DFT results

Q: What does r2SCAN+rVV10 give for CuGa₂Te₃I [Cm]?
A: The copper electric field gradient (Vzz) is 1.83 ×10²¹ V/m², the η of the EFG at Cu is 0.27, the unsigned quadrupole coupling constant (QCC) of Cu is 9.75 MHz, the highest zero-field quadrupole resonance frequency of the Cu nuclei is 4.94 MHz, the iodine electric field gradient (Vzz) is 51.5 ×10²¹ V/m² and the η of the EFG at I is 0.69.

Q: What does r2SCAN give for Mg₅Ni₆Ga [Immm]?
A: The gallium electric field gradient (Vzz) is -0.61 ×10²¹ V/m², the η of the EFG at Ga is 0.08, the unsigned quadrupole coupling constant (QCC) of Ga is 2.54 MHz and the highest zero-field quadrupole resonance frequency of the Ga nuclei is 1.27 MHz.

Task: estimate the r2SCAN+rVV10 result for KSrPTe₄ [P2₁/m].
Answer: potassium electric field gradient (Vzz) 0.97 ×10²¹ V/m², η of the EFG at K 0.61, unsigned quadrupole coupling constant (QCC) of K 1.41 MHz, highest zero-field quadrupole resonance frequency of the K nuclei 0.747 MHz, strontium electric field gradient (Vzz) -2.57 ×10²¹ V/m² and η of the EFG at Sr 0.90

Q: What does r2SCAN give for TiNiSi-type YbPdSn?
A: The palladium electric field gradient (Vzz) is 7.06 ×10²¹ V/m², the η of the EFG at Pd is 0.25, the unsigned quadrupole coupling constant (QCC) of Pd is 113 MHz, the highest zero-field quadrupole resonance frequency of the Pd nuclei is 33.4 MHz, the tin electric field gradient (Vzz) is 13.5 ×10²¹ V/m² and the η of the EFG at Sn is 0.20.

Q: What does r2SCAN give for Zr2CuZn6 [P-3m1]?
A: The zirconium electric field gradient (Vzz) is 5.05 ×10²¹ V/m², the η of the EFG at Zr is 0.00, the unsigned quadrupole coupling constant (QCC) of Zr is 21.5 MHz, the highest zero-field quadrupole resonance frequency of the Zr nuclei is 6.45 MHz, the copper electric field gradient (Vzz) is 1.38 ×10²¹ V/m² and the η of the EFG at Cu is 0.00.

Task: estimate the r2SCAN+rVV10 result for PbSn₃Te₄ [Cmmm].
Answer: lead electric field gradient (Vzz) 0.59 ×10²¹ V/m² and η of the EFG at Pb 0.28

Q: What does r2SCAN give for SrPdAgGa₂ [P4/nmm]?
A: The strontium electric field gradient (Vzz) is -0.57 ×10²¹ V/m², the η of the EFG at Sr is 0.00, the unsigned quadrupole coupling constant (QCC) of Sr is 4.23 MHz, the highest zero-field quadrupole resonance frequency of the Sr nuclei is 0.705 MHz, the palladium electric field gradient (Vzz) is 6.17 ×10²¹ V/m² and the η of the EFG at Pd is 0.00.

Task: estimate the r2SCAN result for TbRu₂CP [Cmcm].
Answer: ruthenium electric field gradient (Vzz) 5.09 ×10²¹ V/m², η of the EFG at Ru 0.87, unsigned quadrupole coupling constant (QCC) of Ru 56.6 MHz, highest zero-field quadrupole resonance frequency of the Ru nuclei 15.3 MHz, carbon electric field gradient (Vzz) -2.84 ×10²¹ V/m² and η of the EFG at C 0.38

Task: estimate the r2SCAN result for farringtonite tribasic magnesium phosphate [P2₁/c].
Answer: phosphorus electric field gradient (Vzz) -1.18 ×10²¹ V/m² and η of the EFG at P 0.41

Q: What does r2SCAN give for CoRh₅S₈ [F4̄3m]?
A: The cobalt electric field gradient (Vzz) is 0.00 ×10²¹ V/m².

Task: estimate the r2SCAN+U result for Cu₃Ru₄O₁₂ [Im3̄].
Answer: copper electric field gradient (Vzz) -9.16 ×10²¹ V/m², η of the EFG at Cu 0.04, unsigned quadrupole coupling constant (QCC) of Cu 48.7 MHz, highest zero-field quadrupole resonance frequency of the Cu nuclei 24.4 MHz, ruthenium electric field gradient (Vzz) -0.93 ×10²¹ V/m² and η of the EFG at Ru 0.00

Task: estimate the r2SCAN result for Pd₅ZnAl₂ [Pbam].
Answer: zinc electric field gradient (Vzz) -3.02 ×10²¹ V/m², η of the EFG at Zn 0.91, unsigned quadrupole coupling constant (QCC) of Zn 8.89 MHz, highest zero-field quadrupole resonance frequency of the Zn nuclei 2.39 MHz, aluminum electric field gradient (Vzz) 0.83 ×10²¹ V/m² and η of the EFG at Al 0.01